Calculated properties

Calculations on a pair made of a C-on-Si antisite and a B-on-Si substitution (C_Si–B_Si) in 4H-silicon carbide (4H polytype, charge 0, spin 1/2, on the quasi-cubic site of Si and the quasi-cubic site of Si, about C1 symmetry) with r²SCAN on HSE06 geometries yield a N↑ − N↓ summed over all B atoms of 0.02 electrons, a N↑ − N↓ summed over all C atoms of 0.93 electrons and a N↑ − N↓ summed over all Si atoms of 0.06 electrons.

With PBEsol on HSE06 geometries, we obtain for O on N's site next to a vacancy of B in h-BN [P63/mmc] (at the measured lattice, charge 0, spin 1, about C2v symmetry) a N↑ − N↓ summed over all B atoms of 0.07 electrons, a N↑ − N↓ summed over all N atoms of 1.87 electrons and a N↑ − N↓ summed over all O atoms of 0.07 electrons.

With DD-PBE0 on HSE06 geometries, we obtain for a pair made of a Ti-on-Mg substitution and a B-on-Mg substitution (Ti_Mg–B_Mg) in magnesium oxide (MgO) [Fm3̄m] (charge 0, spin 3/2, about C1 symmetry) (remark: a state with opposed spins is lower; the ground state is unsure) a N↑ − N↓ summed over all B atoms of 0.68 electrons, a N↑ − N↓ summed over all Mg atoms of 0.10 electrons, a N↑ − N↓ summed over all O atoms of 0.52 electrons and a N↑ − N↓ summed over all Ti atoms of 1.69 electrons.

Calculations on a pair made of a F interstitial defect and a B-on-Ge substitution (Fᵢ–B_Ge) in zincblende Si₀.₅Ge₀.₅ (an ordered alloy, charge -1, spin 1/2, about Cs symmetry) with DD-PBE0 on HSE06 geometries (remark: this charge is never the stable one; probably depends on the cell's size) yield a N↑ − N↓ summed over all B atoms of 0.00 electrons, a N↑ − N↓ summed over all F atoms of 0.03 electrons, a N↑ − N↓ summed over all Ge atoms of 0.56 electrons and a N↑ − N↓ summed over all Si atoms of 0.40 electrons.